DFT results

GGA-PBE predicts that Hf2Mo2C3 (R3m) (+3% biaxial strain in the (11-20) plane) has an ε⊥ (normal to the (11-20) plane) of -1.944 %.
HSE06 gives a 2D slab of Bi2SnTe4 a VBM depth below vacuum of 5.45 eV.
PET-OMAD-S (machine-learned potential) gives orthorhombic C5HfNb2Ta2 (Imm2, No. 44) (biaxial ε∥ = +2%, (001) plane) a mean atomic volume of 11.5 Å³ per atom.
LDA gives trigonal Ge3Si2Sn3 (P3m1, No. 156) (under 3 GPa) a mean atomic volume of 24.0 Å³ per atom.